formula, space group, functional, remark, result
tetragonal Cu2InGaSe4(112) slab, No. 82, r2SCAN, may be polar, surface energy 0.57 J/m2
cubic IrCd, No. 221, r2SCAN, -, volume 16.5 Å³/atom